We ran AM05 on TaNb2Pt3Al6 (space group Cmmm) and found that its atomic volume is 15.3 Å³/atom. When ordered In0.5GaAl0.5NAs (space group Cm) is calculated with r2SCAN+SOC, the atomic volume is 17.1 Å³/atom. When ordered Cd0.5Zn0.5S (space group Pmn21) is calculated with DFT (PBEsol), the atomic volume is 21.8 Å³/atom. We ran GFN1-xTB (tight binding) on ordered Ge0.25Si0.75C (space group P-4m2) (uniaxial [001] strain of -1.5%) and found that its atomic volume is 11.4 Å³/atom. We ran AM05 on FeTi4 (space group I4/m) (under 12 GPa pressure) and found that its atomic volume is 13.8 Å³/atom. When InPt2TiCa (space group I-4m2) is calculated with DFT (PBEsol), the atomic volume is 20.3 Å³/atom. We ran r2SCAN+rVV10 on ordered Zr0.5Ti0.5S2Br2 (space group C2) and found that its atomic volume is 25.3 Å³/atom. We ran PET-MAD-S 1.6 (machine-learned potential) on AuTe2S (space group Cm) and found that its atomic volume is 26.7 Å³/atom. We ran DFT (PBEsol) on ZnK4Sb2 (space group R-3m) ((10-10) plane strained biaxially by +2%) and found that its atomic volume is 42.8 Å³/atom. When IrRu5CrTi (space group Amm2) (under 4 GPa pressure) is calculated with PET-OMat-S (machine-learned potential), the atomic volume is 13.7 Å³/atom. We ran PET-MAD-S 1.6 (machine-learned potential) on RbClF (space group I4/mmm) and found that its atomic volume is 24.6 Å³/atom. When SnHfS4 (space group P3m1) ((0001) plane strained biaxially by +0.75%) is calculated with rev-vdW-DF2, the atomic volume is 23.2 Å³/atom. When Ni2PtMo (space group Pmm2) is calculated with DFT (PBEsol), the atomic volume is 12.8 Å³/atom. We ran r2SCAN+rVV10 on AlZnCu4Zr2 (space group P-3m1) and found that its atomic volume is 15.0 Å³/atom. We ran TM on ZnPtHfMg (space group F-43m) ((001) plane strained biaxially by +0.75%) and found that its atomic volume is 16.6 Å³/atom. When Al3GaYN5 (space group Imm2) is calculated with SevenNet-l3i5 (machine-learned potential), the atomic volume is 12.3 Å³/atom. We ran r2SCAN meta-GGA on Cs2LiAlCl6 (space group Fm-3m) and found that its atomic volume is 25.6 Å³/atom. When Sr4GeTeI2 (space group P2/m) (uniaxial [100] strain of -3%) is calculated with rev-vdW-DF2, the atomic volume is 37.9 Å³/atom. We ran DFT (PBEsol) on LiHg2TlSe4 (space group I-42m) and found that its atomic volume is 27.8 Å³/atom. We ran N12 on TiCu4Al3 (space group P4/mmm) and found that its atomic volume is 13.2 Å³/atom. When zinc-blende BeS (space group F-43m) is calculated with PET-OMat-S (machine-learned potential), the atomic volume is 14.5 Å³/atom. When LaCu (space group P63/mmc) is calculated with MACE-MPA-0 (machine-learned potential), the atomic volume is 25.6 Å³/atom. When BiIn2Ni4Ti4Sb (space group I-4) ((001) plane strained biaxially by -1.5%) is calculated with SOGGA11, the atomic volume is 18.3 Å³/atom. When CdHg2ZnTe4 (space group P-4m2) (-1% biaxial strain in the (110) plane) is calculated with r2SCAN+rVV10+SOC, the atomic volume is 32.5 Å³/atom.